{"formula": "CaPtP", "sg": "I41md", "xc": "DFT (PBEsol)", "Allen–Dynes logarithmic average frequency [meV]": 15.5, "λL (clean limit) [nm]": 59, "ξ_clean [nm]": 1203, "λ⟨ω²⟩ [meV²]": 188}